Task: estimate the r2SCAN+rVV10 result for the (101) surface of Hg2Zn2TeSe3 (C2).
Answer: ionization potential 5.6 eV